Crystal; Space group; System; Functional; Remark; Formation energy E_f [eV]
manganese phosphorus trisulfide; C2/m, #12; V(Mn)[0], 30-atom cell, μ_i = μ_i(pure element); PET-OMat-S (machine-learned potential); doubtful: it includes the strain energy of another functional's geometry; 0.90
LiCoSc₂; Fm3̄m, #225; V(Sc)[0], 32-atom cell, μ_i = μ_i(pure element); PET-OMat-S (machine-learned potential); -; 1.72
Cu2NF; P-4m2; neutral Cu vacancy, 32-atom cell, from the pure elements; PET-MAD-S 1.6 (machine-learned potential); -; 1.06
Cd₃SSe₂; Cm, #8; V(Se)[0] (site 3 of 4), 36-atom cell, μ_i = μ_i(pure element); r2SCAN meta-GGA; -; 2.86